First-principles data

Crystal; Symmetry; System; Method; Result
NbReS2Se2; #187; -; PBE+D3(BJ); "density ρ 7.243 g/cm^3; mean nearest-neighbor separation 2.489 Å; unit cell dimension a 3.323 Å; cell parameter along the c axis 12.02 Å; ⟨d_NN⟩ (Nb site, 6-fold coordination) 2.575 Å"
PtSSe; #164; P-3m1 ordering, 12% unlike pairs; PBE+D3(BJ); energy relative to the P3m1 ordering with 25% unlike pairs -1.529 meV atom⁻¹